r2SCAN run on TiVMoRuN2 (C2, monoclinic) finished: ρ = 7.912 g/cm^3, mean nearest-neighbour distance = 2.038 angstrom, average distance between Ti and its 3 nearest neighbours = 2.068 angstrom, average distance between V and its 3 nearest neighbours = 2.062 angstrom
r2SCAN run on Mg2HfO4 (C2/m, monoclinic) finished: ρ = 5.416 g/cm^3, mean nearest-neighbour distance = 1.979 angstrom, cell parameter a = 10.98 angstrom, b = 3.302 angstrom, unit cell dimension c = 5.133 angstrom, angle between the a and c axes of the conventional cell = 106.4 deg
PBEsol run on Mo6RuCu (Pm-3, cubic) finished: ρ = 10.47 g/cm^3, mean nearest-neighbour distance = 2.515 angstrom, cell parameter a = 4.897 angstrom, ⟨d⟩ from the Ru site to its 12 NNs = 2.739 angstrom
r2SCAN run on In6Bi3Te2Se (C2/m) finished: ρ = 7.716 g/cm^3, mean nearest-neighbour distance = 3.024 angstrom, cell parameter a = 13.76 angstrom, b = 6.209 angstrom, unit cell dimension c = 8.748 angstrom, angle between the a and c axes of the conventional cell = 108.2 deg
HSE06 run on NbV2Mn3Al6 (Imm2, orthorhombic) finished: ρ = 5.565 g/cm^3, mean nearest-neighbour distance = 2.522 angstrom, cell parameter a = 4.183 angstrom, b = 12.53 angstrom, unit cell dimension c = 5.937 angstrom, average distance between V and its 8 nearest neighbours = 2.533 angstrom
r2SCAN run on GeSi7 (R3, rhombohedral) finished: ρ = 3.002 g/cm^3, mean nearest-neighbour distance = 2.330 angstrom, cell parameter a = 9.448 angstrom, unit cell dimension c = 5.779 angstrom, ⟨d⟩ from the Ge site to its 5 NNs = 2.618 angstrom
r2SCAN run on TiMg (P4/nmm, tetragonal) finished: ρ = 3.079 g/cm^3, mean nearest-neighbour distance = 2.847 angstrom, cell parameter a = 2.882 angstrom, unit cell dimension c = 9.369 angstrom, ⟨d⟩ from the Mg site to its 12 NNs = 3.105 angstrom
HSE06 run on La2Al2SeS3 (Cm) finished: ρ = 4.597 g/cm^3, mean nearest-neighbour distance = 2.533 angstrom, cell parameter a = 8.361 angstrom, b = 8.113 angstrom, unit cell dimension c = 5.878 angstrom, angle between the a and c axes of the conventional cell = 113.3 deg
HSE06 run on In4GaAlP2As4 (P1, triclinic) finished: ρ = 4.976 g/cm^3, mean nearest-neighbour distance = 2.481 angstrom, cell parameter a = 7.196 angstrom, b = 7.197 angstrom, unit cell dimension c = 7.974 angstrom, average distance between Ga and its 4 nearest neighbours = 2.446 angstrom
r2SCAN+D3(BJ) run on Ta3NbC2Se4 (Cm) finished: ρ = 9.365 g/cm^3, mean nearest-neighbour distance = 2.379 angstrom, cell parameter a = 18.21 angstrom, b = 3.318 angstrom, unit cell dimension c = 5.757 angstrom, angle between the a and c axes of the conventional cell = 95.96 deg
r2SCAN+D3(BJ) run on γ-GaSe (R3m, rhombohedral) finished: ρ = 5.042 g/cm^3, mean nearest-neighbour distance = 2.443 angstrom, cell parameter a = 3.754 angstrom, unit cell dimension c = 24.07 angstrom, ⟨d⟩ from the Ga site to its 4 NNs = 2.450 angstrom; vs expt.: a = 3.74, c = 23.86 Å (hexagonal, c = 23.86 polytype); GaSe (hexagonal (lamellar)): density = 5.01 g/cm³
HSE06 run on NaCa2AsO (P4/mmm) finished: ρ = 3.302 g/cm^3, mean nearest-neighbour distance = 2.473 angstrom, cell parameter a = 4.680 angstrom, unit cell dimension c = 4.455 angstrom, ⟨d⟩ from the As site to its 12 NNs = 3.257 angstrom